DFT results

Formula  Space group  Functional  Remark  Alloy formation enthalpy from the P63/mmc parent compounds PtSn and NiSn [meV/atom]
Ni₇PtSn₈  P3̄m1, trigonal  BEEF-vdW  doubtful: it includes the strain energy of another functional's geometry  0.399